DFT results

With DFT (PBE), we obtain for VTaO4 [#65] a net magnetization of 0.33 μB/atom.